CdP2 (space group Pna21) by r²SCAN -> incompressibility 62 GPa
Pt₂La₂Ca (space group P4/mbm, No. 127) by r²SCAN -> reflectance at 450 nm 38 %, reflectance at 550 nm 41 %, reflectance at 633 nm 55 %, reflectance at 650 nm 58 %